First-principles data

1. CrMo2Te4Se2 in R3m: r2SCAN+rVV10 compression modulus 43 GPa
2. intermetallic ZrZnInGa in Pmmm: r²SCAN mean imaginary dielectric constant ε₂ due to interband transitions at wavelengths of 800 to 2500 nm 12
3. yttrium palladium silver silicide YPdAgSi$_{2}$ in I$\bar{4}$m2: r²SCAN ΔE$_{f}$ -0.7 eV per atom
4. Ge2 N1 Sr2 Tc2 in C2/m: r²SCAN reflectance at 450 nm 42 %, reflectance at 550 nm 44 %, reflectance at 633 nm 46 %, reflectance at 650 nm 46 %
5. As1 Br2 Ir1 in P3m1: r2SCAN+rVV10 shortest As–Br distance 2.32 Å, shortest Ir–As distance 2.39 Å, shortest Ir–Br distance 2.68 Å
6. gallium tin antimonide Ga$_{2}$SnSb in I$\bar{4}$2d: r2SCAN+rVV10 L* 61, CIELAB a* 3, yellowness (b*) -8, CIELAB chroma C* 8
7. Ag3 N1 O3 Se1 in R3c: r²SCAN pressure coefficient of the band gap dE_g/dP -14.1 meV/GPa, calculated change in band gap per unit volumetric strain 0.76 eV, calculated V(∂E$_{g}$^dir/∂V) 1.16 eV, modulus of hydrostatic compression 53.9 GPa
8. rubidium thallium copper chloride Rb$_{2}$TlCu$_{2}$Cl$_{6}$ in P$\bar{1}$: r2SCAN+U+rVV10 DOS at E$_{F}$ with SOC 0.23 per eV per atom
9. lanthanum bismuth antimonide La$_{8}$BiSb$_{5}$ in I$\bar{4}$: r2SCAN+rVV10 shear modulus 29.2 GPa, Young modulus 74.0 GPa, Poisson ratio 0.27, mass per unit volume 7.01 g cm⁻³, modulus of hydrostatic compression 53.4 GPa, universal anisotropy factor A$_{U}$ 0.30
10. TlB3O5 in P212121: HSE06 calculated minimum direct energy gap 5.58 eV, calculated band gap including spin-orbit coupling 5.00 eV, calculated min. direct gap (incl. SOC) 5.20 eV
11. Y2AuAl2 in P4/mbm: r²SCAN unscreened Drude plasma energy 2.91 eV, lowest principal unscreened plasma frequency 2.83 eV, first (lowest) plasmon energy 13.41 eV, α$_{s}$ (opaque sample) 48 %, light transmittance τ$_{v}$ of a 10 nm layer 26 %, width of the hyperbolic region 0.00 eV
12. C$_{8}$H$_{15}$ClFNO$_{4}$ in P$\bar{1}$: r2SCAN+rVV10 magnitude of the Cl quadrupole coupling constant 4.67 MHz, frequency of the uppermost Cl NQR line 2.55 MHz, electric field gradient (EFG) V$_{zz}$ at fluorine nuclei 29.1 ×10²¹ V/m², quadrupole asymmetry parameter for fluorine 0.02
13. C$_{20}$H$_{20}$N$_{6}$NiO$_{10}$ in P$\bar{1}$: r2SCAN+rVV10 electron occupation of the 3d subshell per nickel atom 8.3, centroid of the occupied Ni 3d PDOS (E$_{VBM}$ = 0) -1.42 eV, electron occupation of the 2p subshell per carbon atom 2.6, centroid of the occupied C 2p PDOS (E$_{VBM}$ = 0) -5.53 eV, electron occupation of the 2p subshell per oxygen atom 4.6, centroid of the occupied O 2p PDOS (E$_{VBM}$ = 0) -4.34 eV
14. intermetallic CoNi in C2/m: r²SCAN resistivity–mean free path product along the worst axis 7.63 ×10⁻¹⁶ Ω m², transport spin polarization P$_{t}$ 51 %
15. intermetallic MgZnAl$_{2}$ in I4/mmm: r²SCAN unscreened Drude plasma energy 9.89 eV, lowest principal unscreened plasma frequency 9.60 eV, first (lowest) plasmon energy 13.92 eV, negative of the ratio of the real to the imaginary part of the permittivity at 633 nm 0.87, α$_{s}$ (opaque sample) 14 %, light transmittance τ$_{v}$ of a 10 nm layer 8 %
16. C$_{10}$H$_{17}$NO in P$\bar{1}$: r2SCAN+rVV10 shifted to the HSE06 gap photon energy at which the direct absorption coefficient reaches 1 μm⁻¹ 4.36 eV, calculated energy difference ΔE (absorption onset minus band gap) 0.03 eV, photon energy at which the direct absorption coefficient reaches 10 μm⁻¹ 4.36 eV, absorption coefficient at 589 nm from direct transitions 0.00 per μm, ideal solar cell efficiency for a 0.5 μm thick absorber with direct absorption only 0.0 %